| Formula | Space group | System | Functional | Work function φ [eV] | observed |
|---|---|---|---|---|---|
| Sc5SiO5 | C2/m | (20-1) surface, ending in Sc over O | DFT (r2SCAN) | 4.1 | - |
| orthorhombic W2C(010) surface | Pnnm, #58 | top layer W, then C | DFT (r2SCAN) | 4.1 | W2C (phase not stated): work function = 3.85 eV (polycrystal, carburised W wire, phase presumed W2C, Richardson constant A = 0.35 A/cm2/K2, thermionic emission) |
| orthorhombic EuPdIn2(010) surface | Cmcm, #63 | top layer Eu, then 2 In | DFT (r2SCAN) | 2.9 | - |
| monoclinic PdAuF4(11-1) surface | C2/c, #15 | top layer a half-occupied layer of F, then Au | DFT (r2SCAN) | 7.0 | - |
| orthorhombic Mn5B6(010) surface | Cmmm, #65 | top layer Mn, then B and B | DFT (r2SCAN) | 3.4 | - |
| Y4Rh3Zn | Pmmm | (011) surface, ending in YRh over YRh and YRh | DFT (r2SCAN) | 3.2 | - |
| tetragonal RuO2(110) surface | P4_2/mnm, #136 | top layer O, then Ru2O2 | DFT (r2SCAN) | 5.7 | RuO2 (P42/mnm): work function = 5 eV |
| orthorhombic CrO2(100) surface | Pnma, #62 | top layer O, then Cr | DFT (r2SCAN) | 6.5 | - |
| monoclinic Co5Ga(110) surface | C2/m, #12 | top layer a half-occupied layer of Ga, then Co | DFT (r2SCAN) | 4.5 | - |
| trigonal La3YAl8(10-11) surface | P3m1, #156 | top layer 2 Al, then Al, 2 Al, La and YAl | DFT (r2SCAN) | 4.2 | - |
| NdP5 | P21/m | (110) surface, ending in half a plane of P over NdP | DFT (r2SCAN) | 4.6 | - |
| Ca2Rh2Ga3Sn | Cm | (001) surface, ending in Ga over Rh | DFT (r2SCAN) | 4.2 | - |